Calculated properties

1. ferroelectric o-phase (Pca21) Hf0.5Zr0.5O2 (001) layer between two grounded Ti-terminated TiN (111) contacts, 8 cation planes thick, ordered alloy, rock-salt TiN strained to fit the film, abrupt single-domain model, polarization counted from cubic fluorite, with Ti in place of all the outermost cations at its top interface, polarized toward the top interface: LDA on r2SCAN+rVV10 geometries (remark: not checked against measurements; sensitive to spin; the film became distorted at an interface; the reference film became distorted at an interface) shift of the top interface's electron barrier from the stoichiometric interface's 0.15 eV
2. gaseous PtBr4: ωB97M-V//PBE0-D3(BJ) (remark: a ground state's spin is unsure) energy of the broken-symmetry singlet relative to the triplet 8.0 kJ/mol
3. hydrolytic cleavage by H3O⁺(aq) of the Si–O bond in Si(CH3)3-OSi(CH3)3, direct mechanism with no adduct intermediate, 3 additional explicit waters, etchant concentration 1 mol/L: r2SCAN-D4/SMD//B3LYP-D4 (remark: this method missed its lab check; probably too high, as the hydronium must stay beside the bond) Gibbs energy of the reactant complex relative to the separated reactants (25 °C) 25.7 kJ/mol, Gibbs energy of the product complex relative to the separated reactants (25 °C) 41.0 kJ/mol
4. SiH2CH2CHCH2* → CH2CHCH2* + SiH2* on Ni/Si-terminated NiSi(111): optB88-vdW//rev-vdW-DF2 (remark: not checked against measurements) reaction energy (each species adsorbed separately) -0.50 eV
5. Zn at the (10-12)[1-210] symmetric tilt grain boundary of hcp Ru, one impurity atom per 0.69 nm²: RPBE (remark: the same calculation in r2SCAN missed its lab check) segregation energy from a substitutional site in bulk Ru (negative if bound) (most stable site) -0.48 eV
6. Mg substituting for one Mo atom at a depth of 2.1 Å in Mo(110): RPBE on rescaled rev-vdW-DF2 geometries (remark: the same calculation in rev-vdW-DF2 missed its lab check on pure metals) substitution energy (Mg taken from solid Mg, Mo returned to solid Mo) 0.91 eV, segregation energy (from the like site 4.4 Å deep, negative if this site is favored) 0.15 eV
7. an O vacancy near the interface of monoclinic HfO2(001) on amorphous SiO2, 2.2 Å into the amorphous SiO2 from interface 1, total charge +1, reaction: among the atoms of Si-H-Si, a step that breaks Hf-O, Hf-O, Si-O, Si-O and Si-H and forms Si-Si and O-H: r2SCAN (remark: one path at one site in one model; a more direct path may be much lower; may include a change elsewhere in the stack; the products have a lower arrangement; only H's modes are counted; not checked against measurements) zero-point correction to the forward barrier (with hydrogen) -0.084 eV, zero-point correction to the forward barrier (with deuterium) -0.059 eV, zero-point correction to the reverse barrier (with hydrogen) -0.141 eV, zero-point correction to the reverse barrier (with deuterium) -0.100 eV, zero-point correction to the reaction energy (with hydrogen) 0.057 eV, zero-point correction to the reaction energy (with deuterium) 0.040 eV
8. Ge (space group Fd-3m), ordered alloy with Si on 1 of 2 Ge sites, GeSi (F-43m), uncharged cell, stretched in the [111] direction with all other strains free to relax: r2SCAN (remark: not checked against measurements; earlier instabilities weren't tested) ideal tensile strength (first peak of the true stress) 17.9 GPa, engineering tensile strain at the peak stress 17.5 %, change in the ideal tensile strength from the pure host's 23.1 %
9. dissociative attachment process e + GeH3(NiPr2) → H⁻ + GeH2(NiPr2) in the gas phase: r2SCAN-D4//ωB97X-D3(BJ) (remark: not checked against measurements) thermochemical threshold energy at 0 K 2.47 eV
10. clean m-HfO2(-111), surface Hf atom (bonded to 6 O, and to C of the adsorbate; 0.8 Å below the adsorbate-free surface's top heavy atom) beside intact adsorbed AlEt3, surface coverage 0.76 nm⁻²: HSE06 ΔSCF on r2SCAN+rVV10 geometries (remark: its lab check passed, but had no case like this; less sure for a transition metal in a compound) core-level Hf 4f7/2 binding-energy shift (relative to the substrate's own line) 0.06 eV
11. C2H6* → C2H5* + H* on the Si-terminated tetragonal MoSi2(112) surface: RPBE//rev-vdW-DF2 (remark: not checked against measurements) reaction energy (each species adsorbed separately) -0.65 eV
12. polar orthorhombic (Pca21) ZrO2 with Gd on 12.5% of the cation sites and F on 6.25% of the anion sites, zero stress, one Zr28Gd4O60F4 special quasirandom structure (SQS): PBEsol mean static permittivity (at fixed strain) 25.6, static permittivity along the long axis a (at fixed strain) 22.1, static permittivity along b (at fixed strain) 27.2, static permittivity along the polar axis c (at fixed strain) 27.4